Simulation summary

Co4RhNiAl6 [Imm2] by HISS -> density of states within about 0.4 eV of the Fermi level 0.252 states/eV per atom, spin polarisation near the Fermi level -5.03 %, largest spin moment on one atom 1.487 μB
WRh3 [C2/m], neutral N interstitial, 32-atom cell by SOGGA -> density of states within about 0.4 eV of the Fermi level 0.769 states/eV per atom
Ba2Sr2Cu [No. 123], neutral interstitial Cu, 30-site supercell by GGA-PBEsol -> density of states within about 0.4 eV of the Fermi level 1.061 states/eV per atom
Y10Ga3As3 [No. 189], Y-site Hf (8-fold site), x_Hf = 10% by SCAN+rVV10 -> density of states within about 0.4 eV of the Fermi level 0.669 states/eV per atom
C15 LaRh2 [No. 227], Rh-site Pt, 1-in-16 replacement by r²SCAN (remark: doubtful) -> density of states within about 0.4 eV of the Fermi level 0.560 states/eV per atom
Ir2CoNi [No. 139], Co-site Zn, x_Zn = 20% by GGA-PBEsol -> density of states within about 0.4 eV of the Fermi level 1.438 states/eV per atom, spin polarisation near the Fermi level -9.54 %, largest spin moment on one atom 0.565 μB
Cu2SiSe3 [No. 44], neutral Ar interstitial defect, 30-site supercell by GGA-PBEsol -> density of states within about 0.4 eV of the Fermi level 0.138 states/eV per atom
Mg6Pt5Ag [No. 10] by HSE -> density of states within about 0.4 eV of the Fermi level 0.204 states/eV per atom
TaW3S5Se3 [No. 8], neutral S antisite on the Se site (site 1 of 3), 24-site supercell by vdW-DF-cx -> density of states within about 0.4 eV of the Fermi level 0.260 states/eV per atom
InAl5N5As [No. 156], In-site Pb, 1-in-4 replacement by LDA -> density of states within about 0.4 eV of the Fermi level 0.098 states/eV per atom
AuSnSb [F-43m] by r²SCAN (remark: doubtful) -> density of states within about 0.4 eV of the Fermi level 0.465 states/eV per atom
WReS4 [No. 2] by TM -> density of states within about 0.4 eV of the Fermi level 0.305 states/eV per atom